At the r2SCAN+rVV10 level, restructured a-Si3N4 with NH2 and NH groups after adsorption of 6.9 HCl molecules per nm² (1.16 nm² cell) (remark: a rebuilt layer, which a real surface needn't reach; from a provisional projection; one patch of a glass that a learned potential made) shows a back-bond strength as mean ICOHP before modification, Si–N bonds that stay intact at surface Si bonding to 1 added Cl of -8.10 eV and an average Si-N back-bond ICOHP after surface modification (unbroken bonds, surface Si with 1 added Cl) of -8.24 eV.
At the RPBE//rev-vdW-DF2 level, the CCHCHCHCCHCH2CO* fragmentation step giving CH2CHCCHCHCHC* + CO* on an Rh(111) slab (remark: not checked against measurements) shows a surface reaction energy ΔE, each adsorbate in its own cell of -1.04 eV.
According to scalar-relativistic r2SCAN, an isolated pair of neutral N and La atoms (lowest electronic state found, spin-unrestricted) has a ⟨S²⟩ value at R = 1.1 Å of 0.00, a ⟨S²⟩ value at R = 1.2 Å of 0.00, a ⟨S²⟩ value at R = 1.3 Å of 0.00, a ⟨S²⟩ value at R = 1.4 Å of 0.00 and a ⟨S²⟩ value at R = 1.5 Å of 0.00.
At the rev-vdW-DF2 level, the CsCl-type RhAl(110) / one sheet of graphene / CsCl-type RhAl(110) junction (listed from the bottom up, matched at 5:12:5 surface cells, strained by up to 0.6%, each crystal's close-packed rows turned from the last one's by 5° then 5°, taking the sheet's zigzag rows) (remark: the same calculation in r2SCAN missed its lab check; an idealized interface) shows a work of adhesion (between the graphene and the upper RhAl) of 0.38 J/m².
According to RPBE + transition-state theory with r2SCAN vibrations, Hf–Al vacancy pair in HfAl in Cmcm, orthorhombic (remark: the same calculation in r2SCAN missed its lab check on diffusion in compounds; a lower path may exist) has a lg D of the migrating defect in the [100] direction (a axis), D in cm² s⁻¹, 300 °C of -8.5.
At the r2SCAN level, Mg2Hg in Pnma, orthorhombic (r2SCAN structure, axes b < a < c) shows a G/A (ballistic) across (001) of 0.593 ×10¹⁵ S/m², a G/A (ballistic) across (100) of 0.583 ×10¹⁵ S/m², a G/A (ballistic) across (010) of 0.556 ×10¹⁵ S/m², a G/A (ballistic) across (110) of 0.606 ×10¹⁵ S/m², a G/A (ballistic) across (101) of 0.580 ×10¹⁵ S/m² and a G/A (ballistic) across (011) of 0.584 ×10¹⁵ S/m².
At the PBE0-D3(BJ)//ωB97X-D3(BJ) level, the gas-phase dissociative electron attachment e⁻ + GaCl2(OMe) → GaCl2 + OCH3⁻ (remark: not checked against measurements) shows a thermodynamic threshold (T = 0 K) of 2.04 eV.
According to HSE06 on r2SCAN geometries, an O atom (bonded to 2 In and 2 Ga at 1.85 to 2.31 Å) in amorphous In-Ga-Zn oxide (In:Ga:Zn = 2:3:1) (defect-free, quenched sample 1) (remark: such values missed their lab check; a learned potential made the glass) has a ¹⁷O C_Q of -2.47 MHz.
At the r2SCAN-D4//ωB97X-D3(BJ) level, the gas-phase oxidative addition IrCp(CO) + H2O → IrHCp(OH)(CO) (remark: the same calculation in ωB97M-V missed its lab check on transition metals' reaction enthalpies; strong spin-orbit coupling is left out) shows a molar reaction enthalpy ΔrH at T = 298 K of -129.5 kJ mol⁻¹.
At the r2SCAN+rVV10 level, (Li, Si)-codoped w-AlN with Li on 12.5% and Si on 25% of cation sites (stress-free, one quasi-random Al30Si12Li6N48 cell) (remark: this method missed its lab check) shows a kt² of 6.7 %.
According to r2SCAN+rVV10//rev-vdW-DF2, the elementary step MoNBr2* → MoNBr* + Br* on β-Mo2N(001) (Mo/N termination) (remark: this method puts whole depositions too far uphill) has a surface reaction energy ΔE, each adsorbate in its own cell of -0.48 eV.
At the HSE06 level, hydrogen at the tellurium position (HTe) in zinc telluride shows a shortest H–Zn bond length, q = +1 of 1.80 Å, a H off-site displacement, q = +1 of 0.97 Å, a shortest H–Zn bond length, q = -1 of 1.67 Å, a H off-site displacement, q = -1 of 1.40 Å, a shortest H–Zn bond length, q = -2 of 1.63 Å and a H off-site displacement, q = -2 of 1.54 Å.
At the ωB97X-D3(BJ) level, the transition state of the gas-phase ligand exchange WO2Cl2 + Zn(C2H5)2 → WO2(C2H5)Cl + Zn(C2H5)Cl (singlet path) shows an unsigned imaginary frequency νi of 92 cm⁻¹ and an overall charge on the first reactant's atoms by Hirshfeld (stockholder) partitioning of 0.00 e.
At the r2SCAN+rVV10 level, polar orthorhombic (Pca21) ZrO2 with Gd on 6.25% of the cation sites and compensating vacancies on 1.56% of the O sites ((111) film at 0% biaxial strain, one quasi-random Zr30Gd2O63 cell, uniform polarization reversal with oxygen crossing the cation planes, through Pbcm) (remark: not checked against measurements) shows a barrier height for polarization switching of 147.1 meV per formula unit, a total energy change on polarization reversal with the dopant configuration frozen of 16.5 meV per formula unit, a spontaneous polarisation along c, taken as half the switched charge of 67.5 μC/cm² and a Ps (⊥ film plane) of 39.2 μC/cm².
At the ωB97M-V//ωB97X-D3(BJ) level, loss of F⁺ from gas-phase PtF3⁺ leaving neutral PtF2 (remark: not checked against measurements; a ground state's spin is unsure) shows an energy change on dissociation at 0 K of 7.95 eV.
At the rev-vdW-DF2//r2SCAN+rVV10 level, HfI4 adsorbed on a full inhibitor layer of butylphosphonic acid (bound by BuPO3H2 + OH* → PC4H10O3* + H2O; 3.3 per nm²) on amorphous HfO2 with 6.7 OH/nm² (1.19 nm² cell) (remark: not checked against measurements; one patch of a glass that a learned potential made) shows an adsorption energy for molecular (undissociated) adsorption, negative if favourable of -0.53 eV.